{"compound": "InAlAsSb", "space_group": "P3m1", "system": "(11-20) surface, 6.5 Å film", "method": "HLE16", "EA [eV]": 4.93}
{"compound": "(001)-oriented BiGaO3 surface", "space_group": "Pcca", "system": "film thickness 14.9 Å", "method": "HSE06", "EA [eV]": 2.42}
{"compound": "CdSnZnO3", "space_group": "P21/m", "system": "(010) surface, 4.4 Å film", "method": "PBEsol", "EA [eV]": 4.26}
{"compound": "(100)-oriented CsRbCaCl4 surface", "space_group": "I4mm", "system": "film thickness 13.3 Å", "method": "r²SCAN", "EA [eV]": 0.95}
{"compound": "CaCuBi", "space_group": "F-43m", "system": "(110) surface, 4.7 Å film", "method": "HSE06", "EA [eV]": 2.74}
{"compound": "(010)-oriented K2CuNbSe4 surface", "space_group": "Fddd", "system": "film thickness 10.0 Å", "method": "PBEsol", "EA [eV]": 3.70}
{"compound": "HfPt2S6", "space_group": "R-3", "system": "sheet, 1 layer", "method": "vdW-DF3-opt1", "EA [eV]": 4.81}
{"compound": "(010)-oriented CuIn2Se3Cl surface", "space_group": "Cm", "system": "film thickness 6.1 Å", "method": "HSE06", "EA [eV]": 4.27}
{"compound": "InGaAl2P4", "space_group": "I-42m", "system": "(100) surface, 5.6 Å film", "method": "HSE06", "EA [eV]": 3.92}
{"compound": "HgSe", "space_group": "Pmn21", "system": "(100) surface, 3.9 Å film", "method": "PBEsol", "EA [eV]": 4.05}
{"compound": "(001)-oriented NiSeS surface", "space_group": "P213", "system": "film thickness 8.5 Å", "method": "HSE06", "remark": "doubtful", "EA [eV]": 4.87}
{"compound": "(100)-oriented BaAg2SiSe2Te2 surface", "space_group": "C2", "system": "film thickness 7.3 Å", "method": "TASK", "EA [eV]": 2.78}
{"compound": "AgGaS2", "space_group": "Pna21", "system": "(010) surface, 4.0 Å film", "method": "HISS", "EA [eV]": 3.25}
{"compound": "LiMnF4", "space_group": "P21/c", "system": "(010) surface, 7.0 Å film", "method": "r²SCAN+rVV10", "EA [eV]": 5.76}
{"compound": "AsSBr", "space_group": "P21/m", "system": "sheet, 1 layer", "method": "HSE06+D3", "EA [eV]": 4.49}
{"compound": "InSbSe", "space_group": "Cm", "system": "isolated sheet, 2-layer", "method": "rev-vdW-DF2", "remark": "doubtful", "EA [eV]": 3.89}
{"compound": "Pb4S3Se", "space_group": "Pmmn", "system": "(100) surface, 10.5 Å film", "method": "HSE06", "EA [eV]": 4.13}
{"compound": "Pt2SSe3", "space_group": "Cm", "system": "sheet, 1 layer", "method": "HSE06+D3(BJ)", "remark": "doubtful: this k-mesh is coarse for a metal", "EA [eV]": 4.39}
{"compound": "GaP", "space_group": "R-3m", "system": "(0001) surface, 6.4 Å film", "method": "PBEsol", "EA [eV]": 3.01, "observed": "GaP (cubic, F-43m): electron affinity 4 eV"}
{"compound": "HgTeSe2", "space_group": "C2/m", "system": "isolated sheet, 3-layer", "method": "TPSS", "EA [eV]": 4.24}
{"compound": "(10-11)-oriented RaAs2O6 surface", "space_group": "P-31m", "system": "film thickness 10.4 Å", "method": "optB86b-vdW", "EA [eV]": 3.64}
{"compound": "(11-20)-oriented YLuO3 surface", "space_group": "R3c", "system": "film thickness 11.4 Å", "method": "r²SCAN", "EA [eV]": 2.02}
{"compound": "(010)-oriented Li5ReN4 surface", "space_group": "Pmmn", "system": "film thickness 6.7 Å", "method": "MS-PBEl", "EA [eV]": 1.22}
{"compound": "Cd3Se2Te", "space_group": "Imm2", "system": "(100) surface, 13.2 Å film", "method": "HLE17", "EA [eV]": 5.08}
{"compound": "In2AlNAs2", "space_group": "P3m1", "system": "(11-20) surface, 7.9 Å film", "method": "HSE06", "EA [eV]": 4.30}
{"compound": "CuBiS2", "space_group": "R-3m", "system": "(11-20) surface, 8.3 Å film", "method": "rVV10", "EA [eV]": 3.69}
{"compound": "Hf3TiS2Se6", "space_group": "C2/m", "system": "isolated sheet, 2-layer", "method": "optPBE-vdW", "EA [eV]": 5.50}
{"compound": "(11-20)-oriented LiGeBiTe3 surface", "space_group": "P3m1", "system": "film thickness 4.3 Å", "method": "vdW-DF3-opt2", "EA [eV]": 3.72}
{"compound": "(001)-oriented Y2NiF8 surface", "space_group": "C2/m", "system": "film thickness 8.6 Å", "method": "PBEsol", "EA [eV]": 3.93}
{"compound": "CsKNa2Te2", "space_group": "P-3m1", "system": "(10-10) surface, 9.3 Å film", "method": "HSE06", "EA [eV]": 2.30}
{"compound": "(110)-oriented Ra2LaOsO6 surface", "space_group": "Fm-3m", "system": "film thickness 6.1 Å", "method": "HSEsol", "remark": "not the ground state; doubtful: this k-mesh is coarse for a metal", "EA [eV]": 2.27}
{"compound": "(10-10)-oriented KBiS2 surface", "space_group": "P-3m1", "system": "film thickness 10.5 Å", "method": "PBEsol+D3(BJ)", "EA [eV]": 3.37}